{"formula": "MnCoAl2 intermetallic", "sg": "P4/mmm", "case": "(110) plane strained biaxially by -2.4%", "xc": "optB88-vdW", "density of electronic states g(E) within roughly 0.2 eV on either side of the Fermi level [states/eV per atom]": 0.625, "Fermi-surface average of vF [10⁵ m/s]": 3.291, "spin polarization near EF [%]": -57.64, "maximum spin magnetic moment on a single atom [μB]": 1.463}
{"formula": "Ti2NbTa2C5", "sg": "R3m", "case": "at 4.5 GPa", "xc": "DFT-r2SCAN", "density of electronic states g(E) within roughly 0.2 eV on either side of the Fermi level [states/eV per atom]": 0.280}
{"formula": "CdZn5Sb4", "sg": "P-42m", "xc": "DFT (LDA)", "remark": "doubtful", "density of electronic states g(E) within roughly 0.2 eV on either side of the Fermi level [states/eV per atom]": 0.267}
{"formula": "vanadium tungsten silicide VWSi4", "sg": "Cmmm", "xc": "rSCAN", "density of electronic states g(E) within roughly 0.2 eV on either side of the Fermi level [states/eV per atom]": 0.310}
{"formula": "rock-salt aluminium antimonide", "sg": "Fm-3m", "xc": "DFT (LDA)", "density of electronic states g(E) within roughly 0.2 eV on either side of the Fermi level [states/eV per atom]": 0.592, "Fermi-surface average of vF [10⁵ m/s]": 8.663}
{"formula": "CsCl-type AgLa", "sg": "Pm-3m", "case": "(001) plane strained biaxially by +2%", "xc": "DFT-r2SCAN", "density of electronic states g(E) within roughly 0.2 eV on either side of the Fermi level [states/eV per atom]": 0.906, "Fermi-surface average of vF [10⁵ m/s]": 5.180}
{"formula": "Ga3N2As", "sg": "I-4m2", "xc": "LDA (VWN)", "density of electronic states g(E) within roughly 0.2 eV on either side of the Fermi level [states/eV per atom]": 0.102}
{"formula": "LaRh2InPb intermetallic", "sg": "I4mm", "xc": "DFT-PBE", "density of electronic states g(E) within roughly 0.2 eV on either side of the Fermi level [states/eV per atom]": 0.592}